Simulation summary

DD-PBE0 on HSE06 geometries gives Cr on Hf's site in monoclinic HfO2 in P21/c (charge -2, spin 2, about C1 symmetry, nucleus: Hf with 7 O at 2.04 to 2.28 Å, 3.48 Å from the atom with the most spin, mean of 2 alike) (remark: hardly checked against measurements for such a metal; the isotropic part lacks core polarization) an isotropic ¹⁷⁷Hf hyperfine coupling a of 1.58 MHz and an axial ¹⁷⁷Hf hyperfine coupling b (A∥ = a + 2b) of 0.09 MHz.